First-principles data

the reaction cyclo[CCHCHCH(O)CHCH]* + O* → cyclo[CCCHCH(O)CHCH]* + OH* on Mo(110)
functional: optB88-vdW//rev-vdW-DF2
remark: not checked against measurements
surface reaction energy ΔE, each adsorbate in its own cell: 0.56 eV

loss of one H atom from adsorbed CH2CHCCH to the Ru(10-15) surface, leaving CHCHCCH* and H*
functional: r2SCAN+rVV10//rev-vdW-DF2
remark: not checked against measurements
surface reaction energy ΔE, each adsorbate in its own cell: -0.30 eV